DFT results

PET-MAD-S 1.6 (machine-learned potential) gives Tl2SnPbSe3 (space group Cm) a ΔE_f of -0.52 eV atom⁻¹.
HSE06 hybrid DFT predicts that tetragonal AuZr7 (space group P4/mmm) (remark: doubtful: it includes the strain energy of another functional's geometry) has a ΔE_f of -0.03 eV atom⁻¹.
WC gives triclinic AgBaCuGeS3Se (space group P1) (remark: doubtful: it includes the strain energy of another functional's geometry) a ΔE_f of -0.78 eV atom⁻¹.
DFT-LDA predicts that monoclinic I4In2Pb (space group C2/m) (remark: doubtful: it includes the strain energy of another functional's geometry) has a ΔE_f of -0.72 eV atom⁻¹.
GGA-PBEsol gives orthorhombic AlGa2Sb3 (space group Cmc21) a ΔE_f of -0.11 eV atom⁻¹.
PET-MAD-S 1.6 (machine-learned potential) predicts that monoclinic Cl6CsFr2I3 (space group C2/m) has a ΔE_f of -1.41 eV atom⁻¹.
DFT-LDA predicts that rhombohedral As2Bi3GaIn4 (space group R3m) has a ΔE_f of -0.04 eV atom⁻¹.
r²SCAN+D3(BJ)-ATM gives Cd3Zn2Te5 (space group Imm2) a ΔE_f of -0.53 eV atom⁻¹.
rVV10 gives rhombohedral Al3CuTa2 (space group R-3m) a ΔE_f of -0.37 eV atom⁻¹.
PET-OMat-S (machine-learned potential) gives tetragonal AlCuNiZn (space group P4mm) a ΔE_f of -0.32 eV atom⁻¹.
GGA-PBEsol predicts that YAuIn5 (space group P4/mmm) has a ΔE_f of -0.33 eV atom⁻¹.
r2SCAN meta-GGA predicts that rhombohedral As3GaIn3P (space group R3m) has a ΔE_f of -0.36 eV atom⁻¹.
GGA-PBEsol gives monoclinic Bi2Ca2O7 (space group C2/m) a ΔE_f of -1.64 eV atom⁻¹.
TPSS gives RhAl3 (space group Cmcm) a ΔE_f of -0.63 eV atom⁻¹.
MACE-MPA-0 (machine-learned potential) gives monoclinic NaO6SbTi2 (space group C2/m) a ΔE_f of -2.52 eV atom⁻¹.
RPA@r²SCAN predicts that hexagonal B4HfTi (space group P6/mmm) has a ΔE_f of -1.03 eV atom⁻¹.